crystal & case & functional & remark & impurity scattering potential for electrons (rms matrix element times cell volume) at q = 1.18 Å⁻¹ and 0.00 eV from the conduction band edge [eV Å³] \\
\hline
hexagonal SiC (4H, P6₃mc) containing 3.8×10²⁰ N atoms/cm³ in place of 0.781% of the Si atoms & uncharged dopants in a regular array, each on a quasi-cubic site next to 4 carbon atoms, r2SCAN lattice as before doping, mirror-only site symmetry, SOC ignored & TASK on r2SCAN geometries & not checked against measurements; another form is close in energy, and other methods may prefer it & 63 \\